Computed values

Compound  Symmetry  Method  Remark  net spin moment [Bohr magnetons per atom]
HgTa₂O₆  P4₂/mnm, no. 136  DFT (r2SCAN)  -  0.00
ZrMn₆Ga₂Ge₄  P6/mmm, no. 191  DFT (r2SCAN)  -  0.99
K₃CuS₂  P4₂/mcm, no. 132  HSEsol  -  0.00
LuOs2  Fd-3m  DFT (PBE)  -  0.00
Y3Mn5Fe  Imma  DFT (r2SCAN)  the magnetic order is undecided  0.03
TbNiGa  Pnma, no. 62  DFT (PBE)  4f moments left out  0.00
MnV₅O₆  Pmmm, no. 47  r2SCAN+U  -  0.00
LiScTiO₄  Pmc2₁, no. 26  DFT (r2SCAN)  -  0.00
TiVSb  P4/nmm  DFT (r2SCAN)  -  0.00
InSnCl₅  P2₁, no. 4  HSEsol  -  0.00
Li₂TaN₂  P3̄m1, no. 164  DFT (r2SCAN)  -  0.00
KCr₂O₄  P2/m, no. 10  DFT (r2SCAN)  the magnetic order is undecided  0.71